First-principles data

## sodium tetrachloromercurate(II) (Cmmm)
GW (G0W0@HSE06) results
calculated smallest direct gap: 5.136 eV

## K2PbHfTe4 (P2/m)
r2SCAN results
remark: doubtful
mean electron mass: 0.46 m_e

## Al2Ga2SbAs3 (Pmm2), +1.5% biaxial strain in the (001) plane
r2SCAN-L results
energy relative to the unstrained cell: 4.600 meV/atom
mean in-plane stress, positive in tension: 1.569 GPa

## BaBeGeO4 (Cm)
PBEsol results
calculated band gap: 4.01 eV

## PdAuZn (I4mm)
MS-PBEl results
volume: 15.0 Å³/atom

## ordered CsNi2Se1.5S0.5 (Amm2)
PBEsol+DMFT results
largest lasting moment of a d shell in the paramagnet: 0.275 μB
largest instantaneous moment of a d shell: 1.058 μB
mass enhancement of the quasiparticles: 1.703

## CsVN2 (Fd-3m)
PET-OMAD-S (machine-learned potential) results
highest zone-centre vibration of the computed cell: 1037 cm⁻¹

## ordered In0.25Ga0.75P (P-43m), same cell size and shape as InGa3As4
r2SCAN results
lowest optical phonon at the zone centre (negative if imaginary): 85.36 cm⁻¹

## MgCd5S6 (Cm), -3.6% (010) biaxial strain
r2SCAN results
longest distance from Cd to its first shell of neighbours: 2.533 Å
strain normal to the (010) plane: 3.879 %

## Ba3SrO8 (Imm2)
r2SCAN results
mean electron mass: 0.95 m_e

## MgPd2Cu (P4/mmm)
HSE12s results
density of states within about 0.2 eV of the Fermi level: 0.156 states/eV per atom
mean Fermi velocity: 10.36 10⁵ m/s

## ZnWSe4 (C2/c)
r2SCAN+rVV10 results
density of states within about 0.4 eV of the Fermi level: 0.231 states/eV per atom
shear modulus (Hill average): 10.14 GPa
Young's modulus (Hill average): 27.45 GPa
Poisson's ratio (Hill average): 0.354

## Mg2ZnN2 (I4/mmm), +2% uniaxial strain along [100]
TM results
volume: 12.0 Å³/atom

## BaSnTe2 (R-3m)
PBEsol results
energy of formation: -0.98 eV/atom

## BaAuGe (P-6m2)
r2SCAN results
volume: 28.2 Å³/atom

## BaCuBiTe3 (P2_1/m)
AK13 results
remark: doubtful
hole mass (harmonic mean over directions): 1.157 m_e

## GaSb2BP4 (Pm)
PBEsol results
shear modulus (Hill average): 25.75 GPa
Young's modulus (Hill average): 63.74 GPa
Poisson's ratio (Hill average): 0.238
longitudinal speed of sound in a polycrystal: 4.120 km/s
transverse speed of sound in a polycrystal: 2.416 km/s

## Ni2Ag2SnSb (P4mm)
MACE-MPA-0 (machine-learned potential) results
remark: without LO-TO splitting
top optical phonon: 188 cm-1

## ZrTi2CuN (P4/mmm)
PBEsol results
volume: 14.3 Å³/atom

## MgBeGe2P4 (I-4)
PBEsol results
remark: without LO-TO splitting
top optical phonon: 533 cm-1

## Li3CaRu2Ga6 (R3m)
optB88-vdW results
remark: doubtful: it includes the strain energy of another functional's geometry
energy of mixing from Ca2RuGa3 and Li2RuGa3 in the R-3m structure: 3.000 meV/atom

## Co2Fe (C2/c), under uniaxial strain of -1.2% in the [010] direction
r2SCAN results
net moment: 2.04 μB/atom

## ZrCu2Ga (Fm-3m), -0.75% uniaxial strain along [111]
HISS+SOC results
calculated band gap: 0.00 eV

## BaSnS3 (C2/m)
r2SCAN results
volume: 26.3 Å³/atom

## RuNi3Al4 (P4/mmm)
MACE-MPA-0 (machine-learned potential) results
energy of formation: -0.67 eV/atom

## arsenopyrite-type iridium pernitride, under uniaxial strain of -1.2% in the [010] direction
SevenNet-l3i5 (machine-learned potential) results
energy relative to the unstrained cell: 2.174 meV/atom
uniaxial stress, positive in tension: -6.233 GPa

## ordered Sr0.5Ca0.5I0.25Br1.75 (Cm)
r2SCAN+D3(BJ) results
volume: 36.1 Å³/atom

## zinc indium selenide (R3m), same cell size and shape as ZnIn2S4
r2SCAN+D3(BJ) results
mean distance to the nearest neighbour: 2.465 Å
mean distance from the Se site to its first shell of neighbours: 2.538 Å

## TiPtSi (F-43m)
r2SCAN results
remark: without LO-TO splitting
top optical phonon: 294 cm-1

## KLiF2 (C2/m)
PBEsol+D3(BJ) results
energy of formation: -2.96 eV/atom

## ordered Ba0.5Sr0.5Cd2N2 (C2/m)
HSEsol results
hole mass (harmonic mean over directions): 0.224 m_e
energy of mixing from SrCd2N2 and BaCd2N2 in the P-3m1 structure: 10.72 meV/atom

## GaAl6Sb7 (I-4m2)
r2SCAN+rVV10 results
volume: 29.1 Å³/atom